Task: estimate the B3LYP-D4/C-PCM result for the transition state in the aqueous cleavage of the Si-O bond of Si(C2H5)(CH3)2-OSiH3 (a cluster model of a silylated oxide or low-k film) by water (3 further explicit waters, in pure water, direct path with no adduct; at this point: Si-O forms and Si-O breaks).
Answer: Si-O distance (bond to the leaving group) 2.831 Å, magnitude of the imaginary frequency 92 cm-1, Si-O distance (forming bond) 1.813 Å and angle between the forming bond and the bond to the leaving group 176 degrees

Q: What does r2SCAN meta-GGA give for an O atom (bonded to 1 In and 2 Ga; 2.44 Å from the defect) at interstitial H (charge -1; as a hydroxyl; nearest metals Ga at 2.3 Å, Ga at 2.5 Å, In at 2.5 Å, Ga at 2.9 Å and In at 3.0 Å) in amorphous In-Ga mixed oxide with a molar In-to-Ga ratio of 1:2 (remark: not checked against measurements; a learned potential made the glass; metals trap two of the electrons, and in HSE06 such forms are almost never as stable as charge +1; includes a lasting rearrangement of the glass; without the cell's charged background, about 0.2 eV higher per unit of positive charge; with the core hole its sign may differ)?
A: The initial-state O 1s binding-energy shift (relative to its element's mean in the defect-free film) is -0.61 eV and the initial-state O 1s binding-energy shift (relative to the same atom without the defect) is -0.12 eV.

Task: estimate the r²SCAN-D4//ωB97X-D3(BJ) result for an intermediate formed when TaI₅ undergoes gas-phase ligand exchange with TiCl₄ to yield TaClI₄ and TiCl₃I (singlet, with both the reactant and the product bonds) (remark: not checked against measurements).
Answer: enthalpy at 298 K relative to the separated reactants -8.8 kJ/mol

Task: estimate the rev-vdW-DF2 result for the reaction Al(N(CH3)2)2(CH3)* → Al(N(CH3)2)(CH3)* + N(CH3)2* on Al-terminated D023-ZrAl3(110) (remark: this method puts whole depositions too far uphill).
Answer: reaction energy (each species adsorbed separately) -0.36 eV

Task: estimate the DFT (PBEsol) result for Co on the Al sublattice at the Σ7 (321)[1̄11] symmetric tilt GB of CsCl-ordered RuAl (A = 1.00 nm² per solute) (remark: not checked against measurements).
Answer: Rice-Wang change in the work of separation per solute atom (negative if embrittling) (solute left where the cleavage finds it) 0.51 eV

Q: What does TASK give for an O vacancy close to the interface of a HfO₂/SiO₂ gate stack on Si₀.₇₅Ge₀.₂₅(001) biaxially strained to match Si (2.8 Å deep in amorphous SiO₂, taking interface 1, its contact with the top (001) face of Si₀.₇₅Ge₀.₂₅, as the origin) (remark: one site in one model; shallow levels aren't counted)?
A: The stable charge across the gap of Si0.75Ge0.25 is 0.00 e.

Q: What does r²SCAN+rVV10 give for the reaction Ge-Ge + HCl → Ge-Cl + H-Ge of one molecule with one Ge-Ge bond in amorphous GeSe (at one 2.47 Å bond picked as typical, with the attacked Ge bonded to 2 Se and 2 Ge, and the leaving Ge to 2 Se and 2 Ge at angles of 91°, 102° and 151° to the bond, with the molecule beside it, before it reacts) (remark: a learned potential made the glass)?
A: The distance from the attacked Ge to the leaving Ge is 2.46 Å, the distance from the attacked Ge to the molecule's Cl is 5.17 Å, the distance from the molecule's Cl to the transferred H is 1.30 Å and the distance from the leaving Ge to the transferred H is 4.24 Å.

Q: What does rev-vdW-DF2 give for the reaction cyclo[CH(SiI2)CHCHCHCH]* → cyclo[CH(SiI)CHCHCHCH]* + I* on Si/Ti-terminated Ti5Si3(0001) (remark: the surface itself rearranges; the program warned about an electronic state)?
A: The I-Si distance in the transition state (breaking bond) is 4.05 Å, the magnitude of the transition state's imaginary frequency (rigid slab) is 26 cm-1, the net Bader charge on the adsorbate in the transition state is -1.50 e and the zero-point correction to the forward barrier is 0.00 eV.